the gas-phase dissociative electron attachment e⁻ + HfCl3(OMe) → HfCl2(OMe) + Cl⁻ was studied in PBE0-D3(BJ)//ωB97X-D3(BJ) (remark: not checked against measurements), where its E_th (thermochemical, 0 K) equals 1.72 eV.
Within HSE06 on r2SCAN geometries, an O atom (bonded to 2 In and 1 Ga; 2.91 Å from the defect) at an O vacancy (charge +2; the missing O was bonded to 1 In, 1 Ga and 2 Zn; nearest metals Zn at 2.4 Å, In at 2.4 Å, Zn at 2.6 Å, Ga at 2.8 Å and Ga at 3.6 Å) in amorphous multicomponent oxide with In, Ga and Zn cations in a mole ratio of 1:1:2 (remark: such values missed their lab check; a learned potential made the glass; includes a lasting rearrangement of the glass) is found to have a ¹⁷O quadrupole coupling constant (C_Q) of -5.36 MHz.
Within DLPNO-CCSD(T)/CBS//B3LYP-D4 plus ωB97M-V/SMD solvation, the aqueous cleavage of the Si-Sn bond of SiF3-SnH3 (a cluster model of SiGeSn) by water (3 further explicit waters, in pure water, associative path) (remark: this method missed its lab check; in ωB97M-V/SMD it lies below a neighboring minimum, so is no barrier from that side) is found to have a Gibbs free energy of the second transition state (H transfer) relative to the separated reactants at 25 °C of 27.8 kJ/mol.
Within B2GP-PLYP-D3(BJ)//ωB97X-D3(BJ), the appearance of H⁺ from gaseous BH3(OH2) under electron impact (co-products: BH2(OH2) + 2 e⁻) (remark: not checked against measurements) is found to have an E_th (thermochemical, 0 K) of 17.89 eV.
The Fe(Ti) defect in rocksalt titanium monocarbide was studied in RPBE (remark: not checked against measurements), where its V_rel equals -3.6 Å^3, its solute local moment equals 1.9 μB, its defect-induced change in total magnetic moment equals 2.2 μB, its slope of the defect formation energy versus biaxial strain in the (001) plane (tensile positive) equals 80 meV/% and its strain derivative of the defect formation energy under uniaxial tension along [100] equals 32 meV/%.
Within scalar-relativistic CCSD(T), the Ni + Ba system (two neutral atoms in free space) (lowest potential curve found, separated-atom asymptote set to zero) (remark: not checked against measurements) is found to have a two-body interaction energy at 0.45 Å separation of 3123.0 eV, a two-body interaction energy at 0.5 Å separation of 2227.9 eV, a two-body interaction energy at 0.6 Å separation of 1219.7 eV, a two-body interaction energy at 0.7 Å separation of 714.7 eV, a two-body interaction energy at 0.8 Å separation of 424.5 eV and a two-body interaction energy at 0.9 Å separation of 251.4 eV.
A gain peak (mostly the antisymmetric Si-O stretch of O bonded to two Si) in the infrared difference spectrum (after less before, reacting groups only, field normal to the surface, 20 cm-1 line width) of the step O-H* + SiMe2(NMe2)2 → O-SiMe(NMe2)2* + CH4 on alpha-cristobalite SiO2 (101) surface carrying 4.9 × 10¹⁴ single silanols/cm² (lateral cell size 1.6 nm²) was studied in r2SCAN+rVV10 (remark: such values missed their lab check in r2SCAN+rVV10; the product may have lower forms), where its harmonic frequency ω equals 1124 1/cm.
Within dielectric-dependent range-separated hybrid r2SCAN, Mn substitutional at the Hf site of freestanding single-layer 1T-HfS2 (remark: the defect holds the carrier little better than the perfect sheet does; one charge is never the lowest in HSE06 (negative U); such values missed their lab check) is found to have an ε(0/+1) − E_v of -0.21 eV, an E_c − ε(0/+1) of 3.26 eV and a CTL (+1/0) w.r.t. vacuum of -7.70 eV.
diffusion of the pair of substitutional S and a vacancy on Al sites along the Σ3 (111)[1-10] symmetric tilt grain boundary in CsCl-type IrAl was studied in DFT-PBEsol (remark: not checked against measurements), where its migration barrier along [1-10] equals 1.16 eV, its migration barrier along [11-2] equals 1.16 eV, its lowest-direction migration energy relative to bulk equals -0.98 eV and its migration barrier in the easiest direction minus the bulk's, plus the segregation energy equals -0.78 eV.
Within r2SCAN (VASP), substitutional Ti on the In site at the (111) intrinsic stacking fault in cubic indium(III) phosphide (InP) (space group F-43m) (defect charge of +1) (remark: not checked against measurements; uncertain by about 0.005 eV from the potential step across the fault) is found to have a dopant segregation energy at the site closest to the fault plane, taken from the side of the polar fault with the lower dopant energy, negative values meaning segregation is favored of -0.027 eV.
An O atom (bonded to 2 In and 1 Ga; 2.77 Å from the defect) at an O vacancy holding one H (charge +1; as H on metal; the missing O was bonded to 1 In and 2 Ga; nearest metals Ga at 1.8 Å, Ga at 1.8 Å, In at 2.2 Å, Zn at 3.4 Å and In at 3.4 Å) in a-InGaZnO4 at a low density of 5.53 g/cm³ was studied in LAK on r2SCAN geometries (remark: such values missed their lab check; a learned potential made the glass; the sign means little, as η is near 1), where its ¹⁷O quadrupole coupling constant (C_Q) equals -3.59 MHz.
the dissociation of adsorbed Al(CH3CH(CH2)CH3)(CH2CHCH2) into adsorbed Al(CH2CHCH2) and adsorbed CH3CH(CH2)CH3 on Al/Ni-terminated NiAl(110) was studied in optB88-vdW//rev-vdW-DF2 (remark: this method puts whole depositions too far uphill), where its ΔE of reaction with adsorbates at infinite separation equals 0.63 eV.